r2SCAN+SOC run on Pb2HgS2I2 (C2/m) (remark: doubtful: it includes the strain energy of another functional's geometry) finished: enthalpy of formation = -0.61 eV/atom
DFT (PBEsol) run on ordered Cd0.125Hg0.125Zn0.75Se (No. 111) finished: enthalpy of formation = -0.59 eV/atom
SevenNet-l3i5 (machine-learned potential) run on Sr2P (Fd-3m) finished: enthalpy of formation = -0.91 eV/atom
DFT-LDA run on CuRhTi6 (No. 139) (remark: doubtful: it includes the strain energy of another functional's geometry) finished: enthalpy of formation = -0.24 eV/atom
optPBE-vdW run on FeMnNi2 (No. 160) (remark: doubtful: it includes the strain energy of another functional's geometry) finished: enthalpy of formation = 0.05 eV/atom
DFT (PBEsol) run on Cd2Zn4STe4Se (Cm) finished: enthalpy of formation = -0.45 eV/atom
HSE06 hybrid DFT run on LaCoBC (P4/nmm) (remark: doubtful: it includes the strain energy of another functional's geometry) finished: enthalpy of formation = -0.11 eV/atom
rVV10 run on ordered ZrTa0.5Nb0.5Se2Te2 (No. 12) finished: enthalpy of formation = -0.81 eV/atom
r2SCAN meta-GGA run on PdYbZn (No. 62) (remark: doubtful) finished: enthalpy of formation = -0.74 eV/atom
DFT (PBEsol) run on As2Cd (No. 33) finished: enthalpy of formation = -0.02 eV/atom; vs experiment: As2Cd (tetragonal, I4122): formation enthalpy = -17.5 kJ/mol (298 K)
HSE06 hybrid DFT run on ordered Ga0.6Al0.4P0.6Sb0.4 (No. 44) finished: enthalpy of formation = -0.43 eV/atom
PET-OMat-S (machine-learned potential) run on As6BiGa6In2P (No. 6) finished: enthalpy of formation = -0.22 eV/atom